rutile TiO$_2$ codoped with 1 P_Ti and 1 N_O per 8 f.u., lowest arrangement found, stress-free, space group P1, the ideal rutile cell's axes a ≤ b by PBEsol on r²SCAN+rVV10 geometries (remark: not checked against measurements) -> mean Born effective charge of P along a 4.23 e, mean Born effective charge of P along b 4.33 e, mean Born effective charge of P along c 4.92 e, mean Born effective charge of Ti along a 5.30 e, mean Born effective charge of Ti along b 5.74 e, mean Born effective charge of Ti along c 7.12 e